First-principles data

## Al₂W₃Ti₃C₄ [P-3m1, no. 164]
LAK results
remark: doubtful: it includes the strain energy of another functional's geometry
enthalpy of formation: -0.49 eV/atom

## Cd₃P₂ (cadmium phosphide) [P-3m1, no. 164]
PET-MAD-S 1.6 (machine-learned potential) results
remark: without LO-TO splitting
ω_max(Γ): 247 cm-1

## TiWO₄ [Cmmm, no. 65], uniaxial strain ∥ [010]: +2%
PBE results
cell parameter a: 6.692 Å
unit-cell edge length b: 7.064 Å
unit-cell edge length c: 2.853 Å
ρ_calc: 7.281 g/cm^3
⟨d_NN⟩: 1.998 Å
minimum distance from O to its nearest neighbors: 1.974 Å

## Ru₂BaSb₂S [P4/mmm, no. 123]
r2SCAN results
DOS within ~0.2 eV of E_F: 0.632 states/eV per atom
electron spin polarization in an energy window around E_F: -11.71 %
maximum spin magnetic moment on a single atom: 0.868 Bohr magnetons

## ordered Mo₀.₅W₀.₅S₀.₅Se₁.₅ [P3m1, no. 156], uniaxial strain ∥ [0001]: +3%
rev-vdW-DF2 results
V/N: 20.4 A^3/atom

## SiGe3 [P-4m2], +3.6% biaxial strain in the (001) plane, other dimensions held
LDA results
remark: doubtful: so small a gap may close between the k-points
calculated energy band gap: 0.06 eV

## ordered Co₂Si₀.₇₅Ge₀.₂₅ [Pm, no. 6], uniaxial strain ∥ [010]: -1%
PBEsol results
remark: doubtful: the average over energy may be far from the value at the Fermi level itself, and can even change the other way
DOS within ~0.4 eV of E_F: 0.999 states/eV per atom

## Cs₂TiF₆ (cesium hexafluorotitanate) [P-3m1, no. 164], (0001) plane strained biaxially by -0.75%
PBEsol results
perpendicular strain ε_⊥ along the (0001) normal: 0.819 %